DFT results

crystal & symmetry & system & method & remark & τ_ideal/G \\
\hline
trisilicon tetranitride (Si3N4) & P31c, #159 & α-Si3N4 prototype, [-12-10] shear on (0001), all other stresses held at zero & DFT-r2SCAN & this method missed its lab check; the indices depend on the axes' setting, which may be turned 180° about c from the usual one & 0.267 \\
BeTe & F-43m & in shear on (111) along [11-2], other stresses relaxed & DFT-r2SCAN & this method missed its lab check; another distortion may set in much earlier & 0.197 \\